Simulation summary

At the r2SCAN+rVV10 level, a surface W atom (bonded to H and 10 W; level with the adsorbate-free surface's top heavy atom; one of 2 alike) beside reacted Ti(NMe2)4 (split into C8H23N4Ti (on W) and H (on W)) on bare (110)-oriented tungsten surface (surface concentration Γ = 0.88 nm⁻²) (remark: other products may be lower) shows a r(W-H) of 2.05 Å, a minimum bond distance r_min(W–W) of 2.67 Å and a d_max(W–W) of 3.17 Å.

According to PBEsol + Landauer transport, the fcc Ir(001)/Ir(001) interface with 15.2 × 10¹⁴ O atoms/cm² between the two sides (from bottom to top, no twist between close-packed directions) (remark: the same calculation in r2SCAN missed its lab check on sharp joins of pure metals; an idealized interface; a lower structure may exist) has a specific resistance of 0.861 fΩ m², a mean electron reflectivity of 63.7 % and a conductance per area from the Landauer formula of 0.7401 ×10¹⁵ S/m².

According to PBE0-D3(BJ)//ωB97X-D3(BJ), the gas-phase dissociative ionization e⁻ + OSiMe3 → Si(O)Me2 + CH3⁺ + 2 e⁻ (parent molecule: trimethylsiloxyl radical) (remark: not checked against measurements) has a thermodynamic threshold energy at 0 K of 11.19 eV.

According to r2SCAN+rVV10, a Si atom (in C5H15N2Si; bonded to 2 N and C, and to 2 Mo of the surface) of reacted SiMe2(NMe2)2 (split into C5H15N2Si (on Mo) and CH3 (on Mo)) on bare (110)-oriented molybdenum surface (surface concentration Γ = 0.89 nm⁻²) (remark: other products may be lower) has a shortest Si-N bond distance of 1.74 Å, a Si-N bond length (max) of 1.86 Å, a r(Si-C) of 1.90 Å, a length of the shortest bond from silicon to surface molybdenum of 2.65 Å, a d_max(Si–Mo_surf) of 2.73 Å and a height relative to the topmost heavy atom of the surface before adsorption of 2.5 Å.